DFT (r2SCAN) predicts that Sn2InLa9 (P4/mmm) has a saturation magnetisation μ_0M_s of 0.065 T and a spin polarization at the Fermi level of 4 %.
r2SCAN+U+rVV10 predicts that RbCuAuCl6 (P1) has a saturation magnetisation μ_0M_s of 0.047 T.
DFT (r2SCAN) gives GaCu3Ti4 (R-3m) a saturation magnetisation μ_0M_s of 0.29 T and a spin polarization at the Fermi level of -1 %.
r2SCAN+rVV10 gives Rb3CeSc2Te6 (C2/m) a saturation magnetisation μ_0M_s of 0.027 T.
DFT (r2SCAN) gives PdNi5Co2 (Pbam) a saturation magnetisation μ_0M_s of 1.03 T and a spin polarization at the Fermi level of -78 %.
DFT (r2SCAN) gives YHfFe4 (F-43m) a saturation magnetisation μ_0M_s of 0.88 T and a spin polarization at the Fermi level of 0.0 %.
r2SCAN+U predicts that MnVP4O14 (P1) has a saturation magnetisation μ_0M_s of 0.18 T.
DFT (r2SCAN) predicts that InRu4Nb3 (R-3m) has a saturation magnetisation μ_0M_s of 0.090 T and a spin polarization at the Fermi level of 54 %.